O vacancy near the interface of amorphous HfO₂ on monolayer WSe₂, within a-HfO₂, 4.6 Å beyond interface 1, first shell of 4 Hf | TASK (remark: one site in one model; one charge is only metastable; the same calculation in HSE06 missed its lab check) | Fermi level at the +1/0 charge-state crossover, relative to the monolayer WSe₂ VBM 1.62 eV
O vacancy near the interface of amorphous Al₂O₃ on monolayer WSe₂, within a-Al₂O₃, 2.5 Å beyond interface 2, first shell of 3 Al | r²SCAN+rVV10 (remark: one site in one model; one charge is only metastable; the same calculation in HSE06 missed its lab check) | Fermi level at the +1/0 charge-state crossover, relative to the monolayer WSe₂ VBM -0.19 eV
near-interface H interstitial in the h-BN/ML WSe₂ heterostructure, 3.3 Å into the h-BN from interface 2, bonded to 1 N at charge +1, bonded to 2 B at charge -1 | r²SCAN+rVV10 (remark: one site in one model; one charge is only metastable; includes a wider rearrangement of the stack; not converged with the cell's size; the same calculation in HSE06 missed its lab check) | Fermi level at the +1/0 charge-state crossover, relative to the monolayer WSe₂ VBM 1.87 eV